Simulation summary

We ran r2SCAN on K2CdSnBr6 (space group R3) and found that its C13 is 19.32 GPa, its C33 is 24.74 GPa, its C44 is 8.39 GPa, its Voigt-Reuss-Hill Poisson ratio ν_VRH is 0.368, its longitudinal wave velocity of the polycrystalline aggregate is 2.959 km s⁻¹ and its transverse sound velocity vt of the polycrystalline aggregate is 1.353 km s⁻¹. We ran LDA+U on manganese(II) selenide (space group P3̄m1) ((0001) plane strained biaxially by +1%) and found that its net magnetization is 0.00 Bohr magnetons per atom. When RbRuS₂ (space group C2/c) (under an applied pressure of 1.5 GPa) is calculated with LDA (remark: doubtful: the average over energy may be far from the value at the Fermi level itself, and can even change the other way), the average DOS within approximately ±0.2 eV of the Fermi level is 0.613 states/eV per atom. We ran SevenNet-0 (machine-learned potential) on Zr4HfSiN2 (space group P-6m2) and found that its bulk elastic modulus is 128 GPa. When Rb₃MnO₄ (space group I4̄2m) is calculated with PBEsol+SOC, the net magnetization is 0.25 Bohr magnetons per atom. When Pd7AgCuSn3 (space group Imm2) is calculated with PBEsol, the average DOS within approximately ±0.4 eV of the Fermi level is 0.395 states/eV per atom. When V₂CoNiSi₂ (space group P4̄m2) ((001) plane strained biaxially by -1%) is calculated with PBEsol, the perpendicular strain ε⊥ along the (001) normal is 0.920 %. When Pd₄CuAgSn₂ (space group P4/nmm) is calculated with r2SCAN, the 193 nm refractive index is 1.751 and the imaginary refractive index (193 nm) is 1.641. When Pb2GeO4 (space group I4/mmm) is calculated with LDA, the strong-absorption onset (α = 10 μm⁻¹) is 2.844 eV, the reflectivity at 589 nm is 25.99 %, the 589 nm refractive index is 3.080, the imaginary refractive index (589 nm) is 0.003, the 193 nm refractive index is 2.246 and the imaginary refractive index (193 nm) is 2.173. We ran r2SCAN+rVV10 on HfRhSn (space group Pnma) and found that its average DOS within approximately ±0.4 eV of the Fermi level is 0.532 states/eV per atom. When ScCuPb (space group P6̄2m) ((101̄0) plane strained biaxially by -0.8%) is calculated with PBEsol, the average DOS within approximately ±0.2 eV of the Fermi level is 0.200 states/eV per atom, the energy relative to the unstrained structure is 1.295 meV atom⁻¹ and the average of the two in-plane principal stresses (tension taken as positive) is -1.223 GPa. We ran LDA on Re₃Pt₁₂Cu (space group P4/mmm) and found that its average DOS within approximately ±0.4 eV of the Fermi level is 1.156 states/eV per atom. We ran r2SCAN on PtNiAg₂Al₆ (space group Amm2) and found that its average DOS within approximately ±0.2 eV of the Fermi level is 0.211 states/eV per atom. We ran r2SCAN on Rh2PbAs (space group Pmc21) and found that its formation enthalpy is -0.31 eV atom⁻¹. We ran HSE06 on BeSe₂ (space group Pnnm) (under an applied pressure of 6 GPa) and found that its length of lattice vector a is 4.777 Å, its b lattice parameter is 5.763 Å, its lattice parameter c is 3.560 Å, its mass per unit volume is 5.657 g/cm3, its mean distance to the closest neighbouring atom is 2.350 Å and its d_min(Se–first shell) is 2.338 Å. We ran SevenNet-0 (machine-learned potential) on Mg4HgO5 (space group C2/m) and found that its modulus of rigidity (Hill average) is 48.30 GPa, its modulus of elasticity (Hill average) is 129.9 GPa, its Voigt-Reuss-Hill Poisson ratio ν_VRH is 0.345, its longitudinal wave velocity of the polycrystalline aggregate is 5.939 km s⁻¹, its transverse sound velocity vt of the polycrystalline aggregate is 2.887 km s⁻¹ and its Debye temperature from elastic wave velocities is 436.6 K.